| Compound | Space group | Case | Theory | Remark | Result |
|---|---|---|---|---|---|
| VCrB₂ | Amm2 | - | r2SCAN | - | average DOS within approximately ±0.2 eV of the Fermi level 0.522 states/eV per atom; Fermi velocity averaged over the Fermi surface 3.640 10⁵ m/s |
| InTi₃Bi₅ | P6/mmm | - | WC | doubtful | average DOS within approximately ±0.2 eV of the Fermi level 0.775 states/eV per atom |
| WNi₄Ag₃ | I4/mmm | on the lattice of WPt4Ag3 | HSEsol | - | average DOS within approximately ±0.2 eV of the Fermi level 0.407 states/eV per atom |
| Co₃Ni₃Ge₂Si₂ | Cm | - | r2SCAN | - | average DOS within approximately ±0.2 eV of the Fermi level 0.734 states/eV per atom |
| fluorite-type PtSn₂ | - | -1.5% biaxial strain in the (111) plane | HSE06 | - | average DOS within approximately ±0.2 eV of the Fermi level 0.276 states/eV per atom; Fermi velocity averaged over the Fermi surface 10.18 10⁵ m/s; energy difference ΔE with respect to the unstrained lattice 4.450 meV/atom; direction-averaged in-plane stress σ_ip (positive for tension) -2.032 GPa |
| ordered Ba₀.₅Ca₀.₅N₂ | C2 | - | OFR2 | - | average DOS within approximately ±0.2 eV of the Fermi level 0.459 states/eV per atom |
| Ca₂HfNbSe₆ | P4/mmm | on the lattice of Sr2HfNbSe6 | SOGGA | - | average DOS within approximately ±0.2 eV of the Fermi level 0.342 states/eV per atom |
| WRu₅ | P6̄2m | - | r2SCAN | - | average DOS within approximately ±0.2 eV of the Fermi level 0.716 states/eV per atom |
| SnZrMoSe₆ | P3m1 | - | MGGAC | - | average DOS within approximately ±0.2 eV of the Fermi level 0.236 states/eV per atom |
| MnPt₇ | Cmmm | +1.5% biaxial strain in the (001) plane | WC | - | average DOS within approximately ±0.2 eV of the Fermi level 1.201 states/eV per atom; spin polarisation near the Fermi level 21.41 %; largest local magnetic moment (spin contribution) 3.656 Bohr magnetons |
| Ca₂Au₂Ga₃Al | Cm | +3.6% uniaxial strain along [100] | MS-B86bl | - | average DOS within approximately ±0.2 eV of the Fermi level 0.285 states/eV per atom |
| TaPtSe₂Te₂ | P3̄m1 | - | vdW-DF-cx | - | average DOS within approximately ±0.2 eV of the Fermi level 0.430 states/eV per atom |
| RuCoAg₂Al₆ | P3m1 | - | OFR2 | - | average DOS within approximately ±0.2 eV of the Fermi level 0.352 states/eV per atom |
| Zr₆CuP₂ | P6̄2m | - | HSE06 | - | average DOS within approximately ±0.2 eV of the Fermi level 0.671 states/eV per atom; G_VRH 78.37 GPa; aggregate Young's modulus Y (VRH) 197.2 GPa; C11 239.9 GPa; C12 88.15 GPa; C13 91.16 GPa |
| BaSrHg₂P₂ | P3̄m1 | - | MS-PBEl | - | average DOS within approximately ±0.2 eV of the Fermi level 0.549 states/eV per atom |
| NiAs-type TiS | - | - | PBEsol | - | average DOS within approximately ±0.2 eV of the Fermi level 0.570 states/eV per atom; Fermi velocity averaged over the Fermi surface 2.772 10⁵ m/s |